elementary step SiH3CH3* → CH3* + SiH3* on NiSi(111) (Ni/Si termination) precovered with 6.9 Cl per nm², surface cell area 1.16 nm²
functional: RPBE//rev-vdW-DF2
remark: the barrier may be too high, as the path starts above the reactants' lowest state; the saddle has no imaginary mode on a rigid slab; the layer rearranges into a higher form than its reference, and a lower one may exist; the reactant is unbound in this method, so this means little
activation barrier from the adsorbed reactant: 2.43 eV

non-crystalline In-Zn oxide of metal composition In:Zn = 1:5, O atom (neighbours Zn at 1.91 Å (which has 2 O), Zn at 2.00 Å (4 O), Zn at 2.09 Å (4 O), In at 2.24 Å (6 O); 2.84 Å from the defect) at an O vacancy (charge 0; the missing O was bonded to 1 In and 3 Zn; nearest metals Zn at 1.3 Å, Zn at 1.5 Å, Zn at 2.1 Å, In at 2.6 Å and In at 3.4 Å)
functional: LAK ΔSCF on r²SCAN geometries
remark: not checked against measurements; a learned potential made the glass; includes a lasting rearrangement of the glass
core-level O 1s binding-energy shift (relative to its element's mean in the defect-free film): 0.20 eV

the reaction CHCHCHCHCCH* → CHCHCHCH* + CHC* on Hf/N-terminated HfN(100)
functional: rev-vdW-DF2
remark: a much lower path may exist
C-C distance in the transition state (breaking bond): 2.08 Å
magnitude of the transition state's imaginary frequency (rigid slab): 205 cm-1
net Bader charge on the adsorbate in the transition state: -2.32 e
zero-point correction to the forward barrier: -0.07 eV

In-Ga-Zn oxide (amorphous, 2:3:1 metal atomic ratio), O atom (neighbours Ga at 1.86 Å (which has 4 O), Zn at 2.15 Å (5 O), In at 2.19 Å (5 O), In at 2.23 Å (6 O); 3.33 Å from the defect) at an O vacancy (charge 0; the missing O was bonded to 2 In and 2 Ga; nearest metals Ga at 1.7 Å, In at 1.9 Å, Ga at 2.6 Å, In at 2.7 Å and Ga at 3.6 Å), broadening width 1 eV, energies corrected to reproduce the experimental peak in ZnO
functional: LAK with a full core hole on r²SCAN geometries
remark: such values missed their lab check; a learned potential made the glass
onset of the O K-edge absorption (where the cross-section reaches 0.25 Mb): 531.82 eV
centroid of the O K-edge absorption (over 528 to 548 eV): 538.55 eV
peak energy of the O K-edge absorption (1st of 4 peaks): 533.5 eV
peak energy of the O K-edge absorption (2nd of 4 peaks): 535.3 eV
peak energy of the O K-edge absorption (3rd of 4 peaks): 539.2 eV
peak energy of the O K-edge absorption (4th of 4 peaks): 546.2 eV

zinc-blende GaP [F-43m], interstitial Ga, net spin 0 μB at charge +1 and 1 μB at charge 0
functional: DD-r²SCAN
remark: one charge is never the lowest (negative U); from an extrapolated curve; such values missed their lab check
relaxation energy (charge 0, from the geometry of charge +1): 0.72 eV

gaseous Mo(CH3N(CH3)NH)I3
functional: PW6B95-D3(BJ)//ωB97X-D3(BJ)
remark: the singlet is spin-contaminated, so the true gap may be twice this
energy of the singlet relative to the triplet: 28.8 kJ/mol

amorphous Ti60N15O25, melt-quenched
functional: DFT (PBEsol)
remark: a learned potential made the glass
density of states at the Fermi level: 0.64 states/(eV atom)

amorphous Ga-Zn oxide (Ga:Zn = 1:1), O atom (bonded to 1 Ga and 2 Zn; 3.62 Å from the defect) at an O vacancy holding one H (charge +1; as H on metal; the missing O was bonded to 3 Ga; nearest metals Ga at 1.9 Å, Ga at 2.4 Å, Ga at 2.8 Å, Zn at 2.9 Å and Zn at 3.4 Å)
functional: HSE06 on r²SCAN geometries
remark: such values missed their lab check; a learned potential made the glass
quadrupole coupling C_Q of ¹⁷O: -4.48 MHz

single Sn adatom on the diamond(111)–H surface at full termination, one H per top C site
functional: r²SCAN+rVV10
distance to the nearest H atom (at the easiest hop's saddle): 2.62 Å
height above the clean surface's outermost atom (at the easiest hop's saddle): 2.23 Å
Bader charge (at the easiest hop's saddle): -0.01 e
magnitude of its Hirshfeld spin moment (at the easiest hop's saddle): 1.74 μB

the reaction SiClN(CH3)2* → N(CH3)2* + SiCl* on Si/Ti-terminated Ti5Si3(0001)
functional: r²SCAN+rVV10//rev-vdW-DF2
remark: the same calculation in rev-vdW-DF2 missed its lab check; run without spin, with rev-vdW-DF2's change with spin added; the program warned about an electronic state
activation barrier from the adsorbed reactant: 1.41 eV

an adlayer of NH3 on Rh(100), 1.16 nm² cell
functional: rev-vdW-DF2
remark: at best metastable in rev-vdW-DF2; a forced packing, past saturation
work function (8.6 per nm²): 2.32 eV
mean Bader charge per adsorbate (8.6 per nm²): -0.02 e

diamond cubic silicon [Fd-3m], C_i–Bi_Si complex, M_tot = 0 μ_B at q = +1, M_tot = 1 μ_B at q = 0, metastable state at q = 0
functional: HISS
remark: such values missed their lab check
vertical emission energy if radiative (electron capture at charge +1): 0.43 eV
vertical photoionization energy (electron release from charge 0): 0.71 eV
vertical emission energy if radiative (hole capture at charge 0): 0.71 eV
vertical photoionization energy (hole release from charge +1): 0.99 eV

initially bare rutile TiO2(110), after replacing 0.9 O per nm² by S, 1.15 nm² surface cell
functional: HSE06//r²SCAN+rVV10
remark: sensitive to the slab's thickness
shift of the vacuum level from the unmodified surface (against the potential deep in the slab): 0.15 eV

isolated Zn adatom at the B-type step (triangular microfacet) on Ag(111)
functional: transition-state theory on RPBE with r²SCAN+rVV10's prefactor
remark: the same calculation in r2SCAN+rVV10 missed its lab check on barriers; only a scale, as the barrier is under 3 kT
rate per path of descending the step by a hop (25 °C): 1.4e+11 s⁻¹
rate per path of descending the step by a hop (100 °C): 2.4e+11 s⁻¹
rate per path of descending the step by a hop (250 °C): 4.4e+11 s⁻¹
rate per path of descending the step by a hop (400 °C): 6.2e+11 s⁻¹

non-crystalline In-Zn oxide of metal composition In:Zn = 1:1, In atom (bonded to 5 O; 2.66 Å from the defect) at an O vacancy (charge +2; the missing O was bonded to 4 In; nearest metals In at 1.7 Å, In at 2.5 Å, In at 2.7 Å, In at 2.7 Å and Zn at 3.5 Å)
functional: r2SCAN meta-GGA
remark: not checked against measurements; a learned potential made the glass; the structure isn't a minimum in HSE06; without the cell's charged background, about 0.2 eV higher per unit of positive charge; with the core hole its sign may differ
initial-state In 1s binding-energy shift (relative to its element's mean in the defect-free film): 0.46 eV
initial-state In 1s binding-energy shift (relative to the same atom without the defect): 0.02 eV

isolated W adatom on a pseudomorphic Ru monolayer on Pt(111)
functional: DFT (PBEsol)
remark: the same calculation in r2SCAN+rVV10 missed its lab check on metal adatoms; the adatom is metastable, as it's lower once it enters or rearranges the surface; the added element's arrangement is assumed
adsorption energy from the free atom (negative if bound): -8.617 eV

8-formula-unit BaTiO3 perovskite supercell with 4 Bi substituted for Ba and 4 Sc for Ti, a single unstressed quasirandom cell of Cc symmetry, pseudocubic lattice parameters a ≤ b ≤ c
functional: DFT (PBEsol)
remark: not checked against measurements; includes local shifts around the defects
mean polar displacement of Ti along a: 0.055 Å
mean polar displacement of Ti along b: 0.055 Å
mean polar displacement of Ti along c: 0.306 Å

O vacancy near the a-Al2O3/SnO(001) interface, 2.7 Å into the SnO from interface 1, total charge 0, reaction: the O vacancy + H2 → 2 H on its cations
functional: RPBE
remark: one path at one site in one model; not checked against measurements
energy of the initial state relative to the neutral site alone and H2 in the gas: 0.31 eV
energy of the transition state relative to the neutral site alone and H2 in the gas: 1.34 eV
energy of the final state relative to the neutral site alone and H2 in the gas: 0.52 eV

tetragonal MoSi2 (molybdenum disilicide) [I4/mmm], cleavage fracture on a (001) plane decorated with Co_Mo substitutional defects, C11b-type structure, Co coverage 2.44 nm⁻² (1 per 4 in-plane primitive cells), neutral supercell, cut across a 1.33 Å interplanar gap, both faces Si-terminated
functional: r2SCAN meta-GGA
rigid separation energy (at a rigid opening of 0.25 Å): 0.384 J/m²
rigid separation energy (at a rigid opening of 0.45 Å): 0.990 J/m²
rigid separation energy (at a rigid opening of 0.55 Å): 1.322 J/m²
rigid separation energy (at a rigid opening of 0.65 Å): 1.653 J/m²
rigid separation energy (at a rigid opening of 0.9 Å): 2.421 J/m²
rigid separation energy (at a rigid opening of 1.4 Å): 3.516 J/m²

non-crystalline Ga-Zn oxide of metal composition Ga:Zn = 1:2, H atom (neighbours Zn at 1.68 Å (which has 3 O), Zn at 1.72 Å (3 O); nearest O at 2.94 and 2.94 Å) at an O vacancy holding one H (charge +1; as H on metal; the missing O was bonded to 1 Ga and 3 Zn; nearest metals Zn at 1.7 Å, Zn at 2.3 Å, Zn at 2.5 Å, Zn at 2.6 Å and Ga at 3.3 Å)
functional: LAK on r²SCAN geometries
remark: such values missed their lab check, which had only other elements; a learned potential made the glass; includes a lasting rearrangement of the glass
quadrupole coupling C_Q of ²H: 0.067 MHz
field-gradient asymmetry η: 0.26

H* on Mo(321) with 2.7 pre-adsorbed CH2CHCH2* per nm², surface cell area 1.11 nm²
functional: rev-vdW-DF2
remark: this method missed its lab check on clean surfaces
formation energy (against H2(g)): -0.73 eV
change in adsorption energy from the clean surface (positive if weaker): 0.04 eV

ZnTe [F-43m], Sn on Te's site, charge -2, no free-carrier scattering, 1e20 defects/cm³, 300 K, relaxation-time approximation
functional: HSE06 (partly with r²SCAN force constants) + T-matrix and Boltzmann transport
remark: the same calculation in r2SCAN missed its lab check on dopants that give free carriers; the defect's scattering is probably a little low; the change in the bonds probably reaches beyond the atoms calculated
phonon frequency (below which 50% of the heat is carried): 0.89 THz
phonon mean free path (below which 50% of the heat is carried): 410 nm

amorphous Ga-Zn oxide (Ga:Zn = 1:5), O atom (bonded to 1 Ga and 3 Zn; 2.99 Å from the defect) at an O vacancy (charge +2; the missing O was bonded to 1 Ga and 2 Zn; nearest metals Zn at 2.2 Å, Zn at 2.3 Å, Ga at 2.7 Å, Ga at 3.1 Å and Zn at 3.3 Å)
functional: r2SCAN meta-GGA
remark: not checked against measurements; a learned potential made the glass; includes a lasting rearrangement of the glass; without the cell's charged background, about 0.2 eV higher per unit of positive charge; with the core hole its sign may differ
initial-state O 1s binding-energy shift (relative to its element's mean in the defect-free film): 0.76 eV
initial-state O 1s binding-energy shift (relative to the same atom without the defect): 0.44 eV

ZrC [Fm-3m], dissolved Ag, rich limits set by the pure elements or spontaneous vacancies, ignoring other compounds
functional: r2SCAN meta-GGA
remark: this method missed its lab check; this route is in doubt
equilibrium activation energy of diffusion by Zr vacancies, from its most stable site (Zr-rich): 11.66 eV
equilibrium activation energy of diffusion by Zr vacancies, from its most stable site (C-rich): 8.23 eV